First-principles data

PET-OMat-S (machine-learned potential) run on α-cristobalite silica (space group P4_12_12), germanium on the silicon site, substitution level 1/8 finished: substitutional energy = 3.69 eV
r2SCAN run on YB2C2 (space group P4/mbm), Ta substituting for Y, 1 in 8 finished: substitutional energy = 3.86 eV
LDA run on Mo3CrS4Se4 (space group P3m1), antimony on the molybdenum site (next to 6 S), substitution level 1/9 (remark: doubtful: it includes the strain energy of another functional's geometry) finished: substitutional energy = 5.17 eV
PBE run on ScInN2 (space group R-3m), Pb substituting for In, under -2% of biaxial strain in the (0001) plane ({111} on the underlying cubic axes), 1 in 7 (remark: doubtful: it includes the strain energy of another functional's geometry) finished: substitutional energy = 2.72 eV
PBE run on Ga2AlN3 (gallium aluminum nitride) (space group P3m1), carbon on the nitrogen site (next to 4 Ga), biaxially strained by +4.5% in the (0001) plane ({111} in cubic notation), substituted fraction 1/12 (remark: doubtful: it includes the strain energy of another functional's geometry) finished: substitutional energy = 3.25 eV
PBEsol run on NbZrN2 (niobium zirconium nitride) (space group P-6m2), oxygen on the nitrogen site, substitution level 1/18 finished: substitutional energy = -1.17 eV
MACE-MPA-0 (machine-learned potential) run on ferroelectric sodium nitrite, carbon on the nitrogen site, substitution level 1/8 finished: substitutional energy = -1.69 eV
r2SCAN run on CuPt-ordered In0.5Ga0.5Sb, tin on the indium site, substitution level 1/7 (remark: doubtful) finished: substitutional energy = 0.62 eV
PBEsol run on ordered Ge0.5Si2.5N4 (space group I-4), oxygen on the nitrogen site (next to 1 Ge and 2 Si), substitution level 1/16 finished: substitutional energy = -0.19 eV
r2SCAN run on InBP2 (space group R3m), mercury on the indium site, substitution level 1/7 (remark: doubtful: it includes the strain energy of another functional's geometry) finished: substitutional energy = 0.75 eV
PW91 run on NaCdP (sodium cadmium phosphide) (space group P6_3mc), lithium on the cadmium site, substitution level 1/8 (remark: doubtful: it includes the strain energy of another functional's geometry) finished: substitutional energy = -0.04 eV
PBEsol run on AgPAsI (space group Pmm2), S substituting for As, 1 in 8 finished: substitutional energy = -0.85 eV